First-principles data

At the PBEsol level, a neutral In vacancy (site 3 of 3) in CoIn6 in P4/mmm (28-atom cell, In-rich) shows a defect formation enthalpy ΔH<sub>f</sub> of 0.35 eV. According to PET-OMat-S (machine-learned potential), Li3ZnSc8Ni4 in I4/mmm has a compression modulus of 57 GPa. According to HSEsol, an isolated sheet of Zr<sub>3</sub>S<sub>3</sub>Se<sub>2</sub>Te in Cm (2 layers thick) (remark: doubtful) has an E<sub>vac</sub> − E<sub>CBM</sub> of 5.05 eV. At the r²SCAN level, In substituting for Cd (site 2 of 2) in Cd2HgS3 in P63mc (1 in 12) shows an a of 4.201 Å, a length of lattice vector c of 20.33 Å, a mean distance between the dopant and its 4 nearest neighbours of 2.517 Å and a per-atom volume change ΔV/V<sub>0</sub> of 1.091 %. At the optPBE-vdW level, a V<sub>Zr</sub> (q = 0) center (site 1 of 3) in Zr<sub>2</sub>S<sub>3</sub> in P-31c (sulfur-rich, 40 atoms/cell) (remark: doubtful: it includes the strain energy of another functional's geometry) shows a defect formation enthalpy ΔH<sub>f</sub> of -1.58 eV. According to r²SCAN, a (100)-oriented Pd<sub>5</sub>Pt surface in C2/m (4.5 Å thin film) has a surface energy of 1.57 J/m2. According to r²SCAN+SOC, an Ag<sub>Pd</sub> center in PdCoV<sub>2</sub> in P4/mmm (sublattice concentration 1/8) has a D(E) averaged from about 0.4 eV below to about 0.4 eV above E<sub>F</sub> of 0.986 states/eV per atom. At the HSE06 level, Au substituting for Ni in CaYNi4Si4 in Cmmm (1 in 12) shows a D(E) averaged from about 0.4 eV below to about 0.4 eV above E<sub>F</sub> of 0.413 states/eV per atom. At the PBEsol level, a (10-10)-oriented Cr<sub>4</sub>Mo<sub>3</sub>V<sub>2</sub> surface in P-3m1 (14.5 Å thin film) shows a work function of 4.12 eV. At the HSE06 level, Ag substituting for Hg in Rb2NaHgF6 in Fm-3m (1 in 4) (remark: doubtful: it includes the strain energy of another functional's geometry) shows a substitution energy E<sub>sub</sub> of 0.24 eV. At the HISS level, a (110)-oriented MoTi<sub>2</sub>Sb surface in P4/mmm (4.8 Å thin film) (remark: doubtful: it includes the strain energy of another functional's geometry) shows a surface energy of 1.45 J/m2. According to EV93, a (11-20) film of LiCrSe2 (about 7 Å thick ({110} on the underlying cubic axes), with K for the outermost Li) has a D(E) averaged from about 0.2 eV below to about 0.2 eV above E<sub>F</sub> of 0.337 states/eV per atom, a spin polarization near the Fermi level of 100 % and a highest spin magnetic moment among all atomic sites of 3.151 μ_B. At the r²SCAN+D3(BJ)-ATM level, a (101)-oriented Ru<sub>5</sub>TiSi<sub>4</sub> surface in P4/mmm (5.8 Å thin film) shows a calculated band-gap energy of 0.00 eV. At the PBEsol level, Au<sub>2</sub>PdCr in P4/mmm shows a volume per atom of 15.6 Å³ per atom. According to vdW-DF3-opt2, a (101)-oriented ZnRu<sub>5</sub>Nb<sub>4</sub> surface in P4/mmm (12.3 Å thin film) has a work function of 4.26 eV. At the r²SCAN level, a (11-20)-oriented ordered Sn<sub>0.8</sub>Ge<sub>0.2</sub>Te surface in R-3m (4.4 Å thin film) shows an E<sub>vac</sub> − E<sub>CBM</sub> of 3.77 eV.